Task: estimate the r2SCAN result for K3Hg2In3O8 (P-1).
Answer: ΔE_f -1.5 eV per atom

Q: What does HSE06 give for trigonal ScCuP2Se6 (P-31c)?
A: The theoretical minimum direct band gap is 1.96 eV.